Calculated properties

Calculations on the reaction CoCp2 → C10H9Co* + H* (by C-H scission; CoCp2 = bis(cyclopentadienyl)cobalt) at a full inhibitor layer of aniline (bound by aniline → C6H6N* + ½ H2; 5.4 per nm²), less one molecule per cell, on bare Cu(111) (1.48 nm² cell, gas at 10 Pa) with transition-state theory on r2SCAN+rVV10 (remark: not checked against measurements; a higher saddle may lie on the way; an unconfirmed saddle; assumes that the H is carried off; with estimated vibrations) yield a log10 of the net rate per site in s⁻¹, ignoring competing reactions (150 °C) of -28.1, a log10 of the net rate per site in s⁻¹, ignoring competing reactions (250 °C) of -23.0 and a log10 of the net rate per site in s⁻¹, ignoring competing reactions (350 °C) of -19.5.

With HSE06 on r2SCAN geometries, we obtain for a Zn atom (bonded to 4 O at 1.90 to 2.11 Å) in amorphous InZnO_x (In/Zn = 1/3) (defect-free, melt-quenched sample 3) (remark: such values missed their lab check; a learned potential made the glass) a quadrupole coupling C_Q of ⁶⁷Zn of 21.7 MHz.

Calculations on tetrakis(dimethylamido)hafnium adsorbed on a full inhibitor layer of iodoethane (bound by EtI → C2H4* + I* + ½ H2; 2.7 per nm²) on bare W(110) (1.48 nm² cell) with optB88-vdW//r2SCAN+rVV10 (remark: not checked against measurements) yield a molecular adsorption energy (negative if bound) of -0.95 eV.

Calculations on bulk tetragonal (P42/nmc) HfO2 with PBEsol on r2SCAN+rVV10 geometries (remark: not checked against measurements) yield an energy relative to the bulk monoclinic (P21/c) phase of 134.8 meV per cation.

Calculations on interstitial H next to interstitial O in HfZrO4 in Pc (polar orthorhombic phase, Hf and Zr in alternate (001) planes, charge -1, at a 3-fold site of O, C1 symmetry, atom: the defect's H, with 1 O and 2 Zr as neighbours) with DFT-r2SCAN (remark: further local modes may be missing) yield a distance H···O (to the nearest acceptor that the O-H faces) of 1.61 Å, a distance O···O (to the nearest acceptor that the O-H faces) of 2.39 Å and an angle O-H···O (to the nearest acceptor that the O-H faces) of 134 degrees.

With DFT-r2SCAN, we obtain for an O atom (bonded to 1 Ga and 3 Zn; 3.26 Å from the defect) at an O vacancy (charge 0; the missing O was bonded to 1 In, 1 Ga and 1 Zn; nearest metals Ga at 1.6 Å, Zn at 1.6 Å, In at 2.0 Å, In at 3.5 Å and Ga at 3.6 Å) in amorphous mixed oxide of indium, gallium and zinc in the atomic proportions 2:1:2 (remark: such values missed their lab check; a learned potential made the glass; the sign means little, as η is near 1) a quadrupole coupling C_Q of ¹⁷O of 1.15 MHz and a field-gradient asymmetry η of 0.97.

Calculations on the reaction cyclo[C(C)CCHCHCH]* → CCHCHCHCC* on Rh(111) with harmonic transition-state theory on rev-vdW-DF2 (remark: this method missed its lab check on barriers) yield a log10 of the forward rate constant in s⁻¹ (200 °C) of 6.2, a log10 of the forward rate constant in s⁻¹ (300 °C) of 7.6, a log10 of the forward rate constant in s⁻¹ (400 °C) of 8.5 and a log10 of the backward rate constant in s⁻¹ (300 °C) of 3.6.

Calculations on a Hf atom (bonded to 6 O at 1.99 to 2.21 Å; bonded to the added O; 3.1 Å into the monoclinic HfO2(010) from the electrode's outer plane) at interstitial O (1.7 Å into the monoclinic HfO2(010) from the electrode's outer plane) in a stack of stack of HfO2 (monoclinic, (010) orientation) between TiN(001) electrodes with its oxygen content raised by 3.7 atoms/nm² with LAK ΔSCF on r2SCAN geometries (remark: atoms' shifts narrowly missed their lab check; one small model of the interface; includes a wider rearrangement of the stack; a final state screened by an electron from the metal, up to 1 eV under the poorly screened one; the shift's zero is unsure by a few tenths of an eV; the frozen core made Hf's shifts 21% too large in test molecules) yield a core-level Hf 4f binding-energy shift (relative to the mean line 3 to 5.5 Å from the metal in the monoclinic HfO2(010) without the defect) of -0.34 eV.

With RPBE//rev-vdW-DF2, we obtain for the Si2H6* → SiH3SiH2* + H* step on the Si-terminated PtSi(011) slab (axes b < a < c) (remark: the reactant is unbound in this method, so this means little) an activation barrier from the adsorbed reactant of 0.28 eV.

With DFT (LDA), we obtain for (Sr, Zr)-codoped w-AlN with Sr on 4.17% and Zr on 4.17% of cation sites (fully relaxed, single Al44Sr2Zr2N48 SQS) (remark: not checked against measurements) a lattice constant a of 3.146 Å and a lattice constant c of 4.989 Å.

Calculations on vanadium on W's site in free-standing monolayer WSSe (Janus 2H) with r2SCAN+rVV10 + spin-orbit coupling (remark: a carrier spreads over the cell; such values missed their lab check) yield a transition level above valence band (0/-1) of 0.42 eV, a transition level below conduction band (0/-1) of 1.16 eV and a transition level relative to the vacuum level (0/-1) of -5.01 eV.

Calculations on an O atom (bonded to 1 In, 1 Ga and 1 Zn; 2.99 Å from the defect) at an O vacancy (charge 0; the missing O was bonded to 2 In, 1 Ga and 1 Zn; nearest metals Ga at 1.5 Å, Zn at 1.8 Å, In at 2.0 Å, In at 2.5 Å and Zn at 3.3 Å) in a-InGaZnO4 obtained at a quenching rate of 3 K ps⁻¹ with HSE06 on r2SCAN geometries (remark: such values missed their lab check; a learned potential made the glass) yield a quadrupole coupling C_Q of ¹⁷O of 5.93 MHz.